DFT (r2SCAN) run on LaFeGeSi (space group P21/m) finished: resistivity times mean free path along worst axis = 50.2 ×10⁻¹⁶ Ω m²
r2SCAN+rVV10 run on monoclinic TlAgI3 (space group P2_1/m) finished: resistivity times mean free path along worst axis = 308 ×10⁻¹⁶ Ω m²
DFT (r2SCAN) run on monoclinic Mg2ScTa3N6 (space group C2/m) finished: resistivity times mean free path along worst axis = 23.5 ×10⁻¹⁶ Ω m²
DFT (r2SCAN) run on PtAg4Au7 (space group P-1) finished: resistivity times mean free path along worst axis = 14.5 ×10⁻¹⁶ Ω m²
DFT (r2SCAN) run on Sc4Cu2GaAl (space group R-3m) finished: resistivity times mean free path along worst axis = 18.8 ×10⁻¹⁶ Ω m²
r2SCAN+rVV10 run on monoclinic Sr6As2NS (space group P2_1/c) finished: resistivity times mean free path along worst axis = 191 ×10⁻¹⁶ Ω m², spin polarisation of current = 29 %
DFT (r2SCAN) run on rhombohedral Sr3Pd7Al2 (space group R-3m) finished: resistivity times mean free path along worst axis = 29.1 ×10⁻¹⁶ Ω m²
DFT (r2SCAN) run on NiCu6Au (space group P4/mmm) finished: resistivity times mean free path along worst axis = 11.3 ×10⁻¹⁶ Ω m²
DFT (r2SCAN) run on tetragonal Cu3In (space group I4/mmm) finished: resistivity times mean free path along worst axis = 7.74 ×10⁻¹⁶ Ω m²
DFT (r2SCAN) run on Mg2Au3Ga2 (space group C2/m) finished: resistivity times mean free path along worst axis = 34.7 ×10⁻¹⁶ Ω m²
DFT (r2SCAN) run on monoclinic La2RhZn (space group P2_1/m) finished: resistivity times mean free path along worst axis = 23.2 ×10⁻¹⁶ Ω m²
DFT (r2SCAN) run on tetragonal FeCo2SnN (space group P4/mmm) finished: resistivity times mean free path along worst axis = 31.6 ×10⁻¹⁶ Ω m², spin polarisation of current = 5 %